Calculated properties

Calculations on substitutional chlorine on the bromine site (Cl_{Br}) in Cu2Ca3O4Br2 in I4/mmm, no. 139 (10% Cl-doped) with HISS yield an electronic DOS in a window of about ±0.4 eV centered on the Fermi energy of 0.105 states/eV per atom.
With LDA, we obtain for YZnRhGe2 (yttrium zinc rhodium germanide) in I-4m2, no. 119 an electronic DOS in a window of about ±0.4 eV centered on the Fermi energy of 0.437 states/eV per atom.